HSE06 ΔSCF on r²SCAN+rVV10 geometries run on amorphous Al₂O₃ with 7.2 OH groups/nm², surface O atom (bonded to H and Al, and to B of the adsorbate; 0.1 Å below the adsorbate-free surface's top heavy atom) beside intact adsorbed BCl3, surface coverage 0.90 nm⁻² (remark: its lab check passed, but had no case like this; one small patch, and a learned potential made the glass; the surface is metastable, as it has a lower form; a bond of the surface opens) finished: BE(O 1s) relative to E_vac of the surface prior to adsorption (single-line experimental calibration) = 538.82 eV, oxygen 1s core-electron binding energy shift (ΔCEBE) from the same level in the substrate = 2.83 eV
B2GP-PLYP-D3(BJ)//ωB97X-D3(BJ) run on gaseous Ir(NH2), name: amidoiridium (remark: the singlet is spin-contaminated, so the true gap is probably about twice this) finished: singlet–triplet electronic energy gap (ES − ET) = 0.30 eV
optB88-vdW//rev-vdW-DF2 run on SiHOC(CF₃)(CHC(CF₃)(O))(a) → SiOC(CF₃)(CHC(CF₃)(O))(a) + H(a) on iridium(111) (remark: not checked against measurements) finished: ΔEr (each adsorbed species calculated separately) = 0.02 eV
DD-PBE0 on HSE06 geometries run on zinc-blende GaAs in F-43m, interstitial C, charge 0, spin 1, about Cs symmetry, nucleus: As with 4 Ga at 2.43 to 2.45 Å, 3.48 Å from the atom with the most spin, mean of 4 alike finished: arsenic-75 quadrupolar coupling constant CQ = -13.6 MHz, Voronoi spin population of the atom = 0.032 electrons